{"compound": "reaction Hf(CpH)(NH2)Cl2* → Hf(CpH)Cl2* + NH2* on Hf/N-terminated HfN(100)", "method": "RPBE//rev-vdW-DF2", "activation barrier relative to the adsorbed reactant [eV]": 0.79}
{"compound": "O vacancy near the interface of SiO2 on the polar faces of GaN", "system": "6.1 Å into the amorphous SiO2 from interface 1, the Ga face, (0001), of GaN against SiO2, total charge 0, reaction: Si-Si + a free H atom → Si• + H-Si, or a bridge of H", "method": "r2SCAN+rVV10", "remark": "one path at one site in one model; a doubtful saddle; no saddle lies above both ends; not checked against measurements", "E_TS − E(neutral site) − E(free H atom) [eV]": -0.17}
{"compound": "pristine wurtzite ZnO(10-10)", "system": "reaction Ti(OiPr)4 → Ti(OiPr)3* + OiPr* (dissociative adsorption), slab model with a 1.34 nm² lateral cell", "method": "r2SCAN+rVV10", "remark": "this method missed its lab check on barriers; a lower path may exist; crowded by its periodic images", "E_a from the adsorbed state [eV]": 0.90, "ΔE_TS with reactants at infinite separation as reference [eV]": -2.85, "reverse activation energy [eV]": 0.04}
{"compound": "bilayer of a-HfO2 on top of a-InGaZnO4", "system": "Sn on Ga's site (charge +1; 3.3 Å into the amorphous InGaZnO4 from the interface; nearest its centre are Sn at 0.0 Å, O at 2.0 Å and O at 2.0 Å) in a stack", "method": "PBEsol on HSE06 geometries", "remark": "atoms' shifts narrowly missed their lab check; one small model of the interface; includes a wider rearrangement of the stack", "initial-state Ga 2p core-level shift (CLS) in binding energy due to the defect for a single atom at 3.0 Å from its centre (lower in value of 2 inequivalent sites there) [eV]": -0.08, "initial-state Ga 2p BE shift due to the defect for the atom with the higher of 2 distinct values 3.0 Å from its center [eV]": 0.67, "defect-induced initial-state In 3d core-level shift for one atom 3.2 Å from the defect center [eV]": 0.14, "defect-induced initial-state Ga 2p core-level shift for one atom 3.3 Å from the defect center [eV]": 0.23, "defect-induced initial-state Zn 2p core-level shift for one atom 3.5 Å from the defect center [eV]": 0.26, "defect-induced initial-state O 1s core-level shift for one atom 3.6 Å from the defect center [eV]": 0.03}
{"compound": "bare Ge(100), with buckled dimers (p(2×2))", "system": "C atom (bonded to H and 2 C, and to Ge of the surface) of intact adsorbed pyrrole, coverage 0.78 per nm²", "method": "r2SCAN ΔSCF on r2SCAN+rVV10 geometries", "remark": "not checked against measurements", "core-level C 1s binding-energy shift (relative to C bonded to H and 2 C in gaseous pyrrole) [eV]": -0.05, "initial-state part of the C 1s shift (relative to C bonded to H and 2 C in gaseous pyrrole) [eV]": 2.17, "final-state (screening) part of the C 1s shift (relative to C bonded to H and 2 C in gaseous pyrrole) [eV]": -2.22}
{"compound": "gas-phase ion-pair formation e⁻ + AlMe2(OSiMe3) → AlMe(OSiMe3)⁺ (rearranged) + CH3⁻ + e⁻", "method": "CCSD(T)//ωB97X-D3(BJ)", "remark": "not checked against measurements", "0 K thermochemical limit for the reaction [eV]": 9.73}
{"compound": "hydroxylated monoclinic HfO2(-111), with 2.3 terminal OH and 2.3 bridging OH per nm²", "system": "band of the Zr-O stretch of O bonded to two Hf and Zr (mixed with the skeletal bend at Hf bonded to Cl and six O; one mode per cell) at the reacting site after the step O-H* + ZrCl4 → O-ZrCl3* + HCl, 1.3 nm² cell", "method": "rev-vdW-DF2", "remark": "such values missed their lab check in r2SCAN+rVV10; the product may have lower forms", "vibrational frequency in the harmonic approximation [cm-1]": 635}
{"compound": "bond-breaking step BH3* → BH2* + H* on boron-precovered iridium (111), 21.3 B nm⁻²", "system": "slab area 1.03 × 10⁻¹⁴ cm² per cell", "method": "harmonic transition-state theory on rev-vdW-DF2", "remark": "this method missed its lab check on clean surfaces' barriers; the surface itself rearranges; the layer rearranges into a higher form than its reference, and a lower one may exist; the search may have missed a lower arrangement of the layer", "log10(k_1/s⁻¹), forward step, T = 200 °C": 10.7, "log10(k_1/s⁻¹), forward step, T = 300 °C": 11.2, "log10(k_1/s⁻¹), forward step, T = 400 °C": 11.6, "log10 of the reverse rate constant in s⁻¹ at 300 °C, per site at unit coverages": 3.7, "log10 of the reaction probability per incident gas molecule at 300 °C": 0.0}
{"compound": "amorphous InZnO_x (In/Zn = 5/1)", "system": "In atom (bonded to 5 O; 2.44 Å from the defect) at interstitial H (charge +1; as a hydroxyl; nearest metals In at 2.4 Å, In at 2.6 Å, Zn at 2.8 Å, In at 2.8 Å and In at 2.8 Å)", "method": "HSE06 on r2SCAN geometries", "remark": "such values missed their lab check, which had only other elements; a learned potential made the glass", "¹¹⁵In quadrupole coupling C_Q (eQV_zz/h) [MHz]": 210}
{"compound": "ordered Ga0.125Al0.875N", "space_group": "Cm", "system": "Re_Al, ordered compound, not a random alloy, Wyckoff site 4b, 4 × N at d_avg = 1.89 Å", "method": "HSE06", "remark": "a charge may not be stable", "most positive thermodynamically stable charge state [e]": 4}
{"compound": "the reaction MoF5* → MoF4* + F* on Mo(110) precovered with 10.7 CO per nm²", "system": "1.12 nm² cell", "method": "RPBE//rev-vdW-DF2", "remark": "it binds differently on the clean surface", "transition-state destabilization relative to the clean surface, both energies referenced to the gas (positive = less stable) [eV]": 3.41}
{"compound": "N substituting for O, with H added, near the a-SiO2/a-InGaZnO4 interface", "system": "1.3 angstroms inside the InGaZnO4 (amorphous) from interface 1", "method": "HSE06", "remark": "one site in one model; the passivant doesn't stay bonded at the defect; this method missed its lab check", "isotropic hyperfine coupling constant A_iso of the 14N nucleus with the most spin density, charge state +3 [MHz]": 26.2}
{"compound": "a single Bi adatom at an A step (with a square microfacet) of Au(111)", "method": "r2SCAN+rVV10", "remark": "this method missed its lab check on metal adatoms", "adsorption energy at the base of the step, with respect to an isolated atom (negative means binding) [eV]": -3.648}
{"compound": "reaction Ni(CH2CHCH2)2* → Ni(CH2CHCH2)* + CH2CHCH2* on Ni-terminated δ-Ni2Si(100) (axes b < a < c) precovered with 7.6 H per nm²", "system": "slab area 1.05 × 10⁻¹⁴ cm² per cell", "method": "rev-vdW-DF2", "remark": "this method missed its lab check on clean surfaces' barriers", "activation barrier relative to the adsorbed reactant [eV]": 0.04, "E_TS − E(gas-phase reactant) [eV]": -2.33}
{"compound": "an O vacancy with added H near the interface of monoclinic HfO2(001) on amorphous SiO2", "system": "0.7 Å into the monoclinic HfO2 from interface 1", "method": "HISS", "remark": "one site in one model; a metastable level in HSE06; the passivant doesn't stay bonded at the defect; a nearby site is lower; a lower state of another sort isn't counted; its depth differs with its charge; the same calculation in HSE06 missed its lab check", "(+2/+1) charge transition level above the VBM of monoclinic HfO2 [eV]": 1.95}
{"compound": "breaking of the Si-N bond of the SiN_x model cluster SiH(OH)2-NHSiH3 by the H3PO4/H3O⁺ pair in water", "system": "associative mechanism, 3 additional explicit waters, preformed etchant complex at 1 mol/L", "method": "PBE0-D3(BJ)/SMD//B3LYP-D4", "remark": "this method missed its lab check", "G(reactant complex) − G(separated reactants) at 25 °C [kJ/mol]": 12.8, "activation free energy ΔG‡ from the isolated reactants to TS1 at 25 °C (H transfer with formation of the Si-O bond) [kJ/mol]": 18.7, "Gibbs free energy of the intermediate (adduct) relative to the separated reactants at 25 °C [kJ/mol]": 1.2, "ΔG‡(TS2) with respect to the separated reactants for Si–N bond scission at 25 °C [kJ/mol]": 10.1, "Gibbs free energy of the product complex relative to the separated reactants at 25 °C [kJ/mol]": -51.8}
{"compound": "magnesium- and tungsten-doped TiO2 anatase (1 Mg and 1 W in place of titanium in 16 formula units)", "system": "most stable arrangement identified, unstressed, Pmm2 (No. 25), ideal anatase frame with a ≤ b", "method": "r2SCAN+rVV10", "remark": "not checked against measurements; includes local shifts around the defects", "mean Ti polar displacement ⟨u_a⟩ [angstrom]": 0.000, "site-averaged Ti polar displacement δ_b [angstrom]": 0.000, "mean polar off-centring of titanium along the c axis [angstrom]": 0.008, "formal-charge ionic polarization [μC/cm²]": 1.9}
{"compound": "Al2O3(0001) (α phase, fluorinated, bridging F: 15.3 nm⁻²)", "system": "surface Al atom (bonded to 2 F and 3 O, and to C of the adsorbate; 0.8 Å below the adsorbate-free surface's top heavy atom) beside reacted CH2 (turned into CH2F (with F from the slab, on Al)), areal coverage of 0.73 per square nanometer", "method": "r2SCAN ΔSCF on r2SCAN+rVV10 geometries", "remark": "its lab check passed, but had no case like this; its calibration, in a metal, may not carry over; other products may be lower", "Al 2p3/2 binding energy (referenced to the vacuum level of the adsorbate-free surface, calibrated to one measured line) [eV]": 81.25}
{"compound": "six-coordinate site of α-AlF3(01-12)", "system": "reaction Al* + 3 F* + 2 CH4(g) → Al vacancy + AlF(CH3)2(g) + 2 HF(g) at a top Al atom (originally bonded to 6 F), periodic surface cell, 1.92 nm² in area", "method": "r2SCAN+rVV10", "remark": "this method missed its lab check on which materials etch", "total reaction energy per atom removed [eV]": 9.56}
{"compound": "vacancy of O at the head-to-tail 90° domain wall on (011) in polar orthorhombic (Pca21) Hf0.5Zr0.5O2", "system": "a twin that exchanges b and c, by the operation (a,c,b), cations ordered in planes that alternate along a, charge 0, defect at (0.25, 0.75, 0.75) of the non-polar parent's cell, 3-fold O site, one defect per 75 Å² of wall, wall moving with oxygen staying in its cation tetrahedron", "method": "r2SCAN on r2SCAN+rVV10 geometries", "remark": "not checked against measurements; the wall slides freely from some places", "overall activation energy for the domain wall to cross the defect, easier direction [eV]": 0.304, "E_a for domain-wall motion past the defect (overall, hard direction) [eV]": 0.304}
{"compound": "IrO2", "space_group": "P42/mnm", "system": "S migration by the interstitial mechanism, at rest S takes a site of O and pushes that atom out, at the highest saddle for diffusion in three dimensions, S next to 1 O, host O displaced off the lattice sites", "method": "r2SCAN", "remark": "rough, from a coarse k-mesh", "relaxation volume ΔV_rel [Å^3]": 19.5}
{"compound": "A-type lanthana", "system": "Ge_La, total magnetization (μB): 1 for q = 0, 0 for q = -1, metastable minimum for q = -1", "method": "HISS", "remark": "one charge is never the lowest (negative U); one vibration describes it poorly; the host also self-traps holes; such barriers missed their lab check, and real ones can be far lower", "classical hole trapping barrier from configuration-coordinate potential energy curves, defect charge -1 before capture [eV]": 0.86, "Marcus barrier for valence-band hole capture by the -1 charge state [eV]": 0.32}
{"compound": "MgO", "space_group": "Fm-3m", "system": "S on O's site, charge +1, spin 1/2, about D2h symmetry, nucleus: Mg with 6 O at 2.10 to 2.11 Å, 3.63 Å from the atom with the most spin, mean of 4 alike", "method": "HSE06", "remark": "the isotropic part lacks core polarization", "A_iso(²⁵Mg) [MHz]": 0.50, "²⁵Mg axial hyperfine parameter b (A∥ = a + 2b) [MHz]": -0.07}
{"compound": "amorphous GaZnO_x (Ga/Zn = 5/1)", "system": "O atom (bonded to 2 Ga and 1 Zn; to 3 Ga without the defect; 3.12 Å from the defect) at an O vacancy (charge +2; the missing O was bonded to 2 Ga and 1 Zn; nearest metals Zn at 2.2 Å, Ga at 2.4 Å, Ga at 2.9 Å, Zn at 3.3 Å and Ga at 3.3 Å)", "method": "LAK on r2SCAN geometries", "remark": "such values missed their lab check; a learned potential made the glass; includes a lasting rearrangement of the glass", "¹⁷O quadrupole coupling constant (C_Q) [MHz]": 5.56}